Calculated properties

InGaZnO$_{4}$ (indium gallium zinc oxide) (P2/m, #10), zinc antisite on the gallium site, cation-ordered structure, total magnetic moment 1 μB for q = 0 and 0 μB for q = -1 by HSE06 + one-dimensional multiphonon theory (remark: other routes probably dominate; such values missed their lab check badly, and real capture can be far faster) → direct multiphonon-emission cross section for valence-band hole capture at 150 K, q = -1 5.4e-15 cm², direct multiphonon-emission cross section for valence-band hole capture at 450 K, q = -1 1.5e-15 cm², hole trapping coefficient at 300 K via direct multiphonon emission, trap charge state -1 prior to capture 2.1e-08 cm³/s, local Arrhenius activation energy of the cross-section for capturing a hole at charge -1, near 300 K -0.03 eV